Calculated properties

compound & system & method & remark & effective coordination number of Nd & largest displacement of Nd from its ideal site [Å] & mean bond length of Al [Å] & shortest bond of Al [Å] & effective coordination number of Al & largest displacement of Al from its ideal site [Å] \\
\hline
perovskite SrTiO3 with 6 Sr replaced by Nd and 6 Ti by Al in a supercell of 8 formula units & one quasi-random cell, stress-free, space group Amm2 & r2SCAN+rVV10 & not checked against measurements & 10.1 & 0.14 & 1.902 & 1.890 & 6 & 0.02 \\